Calculated properties

TiPtTe4 (No. 164) was studied in rSCAN, where its DOS near E_F (about ±0.2 eV) equals 0.414 states/eV per atom.
Al5PBi2Sb2 (No. 160) ((0001) biaxial strain, ε = +1.6%) was studied in r²SCAN, where its softest optical mode frequency at q = 0 (negative if unstable) equals 31.26 1/cm.
Within PBEsol, CuCdGaS3 (No. 8) ((001) biaxial strain, ε = +3%) (remark: without LO-TO splitting) is found to have a top zone-centre optical mode of 359 1/cm.
Within MACE-MPA-0 (machine-learned potential), NbPtCu4 (No. 216) ((110) plane strained biaxially by +1.6%, remaining dimensions unchanged) (remark: without LO-TO splitting) is found to have a top zone-centre optical mode of 295 1/cm.
SrLuAuS3 (No. 63) was studied in r²SCAN, where its softest optical mode frequency at q = 0 (negative if unstable) equals -33.26 1/cm.
GaAlNAs (No. 17) ((010) plane strained biaxially by +2%, remaining dimensions unchanged) was studied in AM05 (remark: doubtful: the average over energy may be far from the value at the Fermi level itself, and can even change the other way), where its DOS near E_F (about ±0.2 eV) equals 0.174 states/eV per atom.
Within MS-PBEl, AuMgBi (R-3m) (remark: doubtful: it includes the strain energy of another functional's geometry) is found to have a formation enthalpy of -0.35 eV per atom.
Within PBEsol, Ag3GaP2O8 (No. 12) (keeping the Na3GaP2O8 lattice) (remark: without LO-TO splitting) is found to have a top zone-centre optical mode of 1079 1/cm.
Within OFR2, MoGaN2 (No. 156) is found to have a volume of 11.6 Å³/atom.
AuInI4 (I-4) was studied in MACE-MPA-0 (machine-learned potential) (remark: without LO-TO splitting), where its top zone-centre optical mode equals 160 1/cm.
Within LDA, SrYAl2 (Amm2) is found to have a volume of 25.8 Å³/atom.
Sc2O2S (P-3m1) (+3% biaxial strain in the (0001) plane, other dimensions held) was studied in r²SCAN, where its mean nearest-neighbor separation equals 2.256 angstrom, its shortest bond length from O to its first coordination sphere equals 2.126 angstrom and its maximum first-shell bond length around oxygen equals 2.168 angstrom.
Within PET-MAD-S 1.6 (machine-learned potential), ordered In0.75Al0.25P (No. 160) (keeping the In3AlAs4 lattice) is found to have a softest optical mode frequency at q = 0 (negative if unstable) of 49.65 1/cm.
Na2PbI4 (Cmmm) (+1.2% biaxial strain in the (001) plane) was studied in HSE06, where its calculated energy gap equals 3.68 eV.
BaNiSn2Ge (No. 107) was studied in MACE-MPA-0 (machine-learned potential), where its formation enthalpy equals -0.46 eV per atom.
MnCo (No. 51) ((001) biaxial strain, ε = +1%) was studied in HSE06, where its softest optical mode frequency at q = 0 (negative if unstable) equals 158.1 1/cm.